DFT results

We ran DFT-r2SCAN on the (001) surface of SrCaGe2 (space group Pmc21) (ending in half a plane of Ca over Sr and, on the other side, ending in half a plane of Ca over Ge) and found that its average surface energy is 1.00 J/m² and its half the trace of the mean surface stress tensor (tensile positive) is 0.1 N/m.